With r2SCAN, we obtain for Mg at the Mo(110)/Ru(0001) coincidence interface (lowest-energy site, 1 solute per 1.05 nm², 15:16 coincidence of surface cells, 24.7° rotation, Ru strained 3% and 0.9%) (remark: an idealized interface, with no sites tried inside the Ru) a minimum Mg-Ru distance from the solute of 2.50 Å, a minimum Mg-Mo distance from the solute of 2.71 Å, a Bader charge of solute Mg of 1.55 e and a Voronoi atomic volume of segregated Mg of 16.6 Å³.